DFT results

At the GGA-PBEsol level, orthorhombic InScYN<sub>3</sub> (No. 44) (-0.75% uniaxial strain along [001]) shows a maximum first-shell Sc–neighbour separation r<sub>max</sub> of 2.353 Å and an average transverse strain of 0.179 %.
According to GGA-PBEsol, monoclinic BiScO<sub>3</sub> (No. 9) (at 5 GPa) has a maximum first-shell Sc–neighbour separation r<sub>max</sub> of 2.108 Å and a volumetric change of -4.578 %.
At the r²SCAN level, Sc3AsSeS (Imm2) (-1.5% biaxial strain in the (001) plane) shows a maximum first-shell Sc–neighbour separation r<sub>max</sub> of 2.791 Å and a relative change in the (001) interplanar spacing of 1.047 %.
According to r²SCAN, orthorhombic ordered Sc<sub>3</sub>Te<sub>0.5</sub>Se<sub>0.5</sub> (No. 38) (+2% biaxial strain in the (001) plane) has a maximum first-shell Sc–neighbour separation r<sub>max</sub> of 3.426 Å and a relative change in the (001) interplanar spacing of -1.280 %.